Computed values

Formula & Symmetry & Functional & Mean atomic volume [Å^3/atom] \\
\hline
SrCaF$_{4}$ & Imma & PET-MAD-S 1.6 (machine-learned potential) & 15 \\